First-principles data

When the lithium arsenide(111) surface [Pm3̄m] (4.5 Å film) is calculated with DFT (PBE) (remark: doubtful: it includes the strain energy of another functional's geometry), the surface energy is 0.38 J/m^2.
When the C54 titanium disilicide(010) surface (10.3 Å film) is calculated with DFT (PBE), the surface energy is 1.89 J/m^2.
When the Sn₄Ge₃(001) surface [C2/m] (12.3 Å film) is calculated with DFT (PBEsol) (remark: doubtful: it includes the strain energy of another functional's geometry), the surface energy is 0.45 J/m^2.
When the Cu2Sb-type manganese aluminum germanide(100) surface [P4/nmm] (9.6 Å film) is calculated with DFT (PBEsol), the surface energy is 1.66 J/m^2.
When the (100) surface of beta-Ga2O3 [C2/m] (6.1 Å film) is calculated with PBE+D3 (remark: doubtful: it includes the strain energy of another functional's geometry), the surface energy is 0.78 J/m^2.
We ran DFT (PBEsol) on the tetragonal rutile vanadium dioxide(100) surface (4.5 Å film) and found that its surface energy is 0.82 J/m^2.
When the (10-10) surface of wurtzite HgTe [P63mc] (4.0 Å film) is calculated with MACE-MPA-0 (machine-learned potential), the surface energy is 0.08 J/m^2.
We ran DFT (PBE) on the cubic potassium hexafluorosilicate(110) surface (5.7 Å film) (remark: doubtful: it includes the strain energy of another functional's geometry) and found that its surface energy is 0.35 J/m^2.
We ran DFT (PBE) on the (11-20) surface of Hg5S3Te2 [R3m] (4.4 Å film) and found that its surface energy is 0.04 J/m^2.
We ran DFT (PBEsol) on the Li₂HCl(112̄0) surface [R3̄m] (15.0 Å film) and found that its surface energy is 0.31 J/m^2.
When the GaAlAsSb(112̄0) surface [R3m] (6.4 Å film) is calculated with DFT (PBE), the surface energy is 0.53 J/m^2.
We ran PBE+D3 on the (11-20) surface of SrZn2N2 [P-3m1] (5.4 Å film) (remark: doubtful: it includes the strain energy of another functional's geometry) and found that its surface energy is 1.45 J/m^2.